DFT results

Calculations on one excess Cu atom in amorphous Si-rich silicon nitride (SiN) hydrogenated to 13 at.% H (averaged over cells with only the lowest-energy site of each counted) with HSE06 on r2SCAN geometries (remark: not checked against measurements; the glass is a bond-switching model; the guest binds to a flaw of the glass in some cells) yield a transition level ε(+/-) measured from the VBM of 1.94 eV.
With HSE06, we obtain for the nitrogen-on-oxygen substitutional defect in InGaZnO4 (amorphous, low density, 5.53 g/cm³) (site mean) (remark: a learned potential made the glass; not checked against measurements, and a related check on crystals missed) a transition level ε(+/-) measured from the VBM of 1.63 eV.